Computed values

Crystal  Space group  System  Method  Defect formation energy at mid-gap [eV]
CsSmSiS₄  P2₁2₁2₁, No. 19  Sm_Cs defect, in the growth that favours it most  r²SCAN+rVV10 with HSE06 band edges  2.25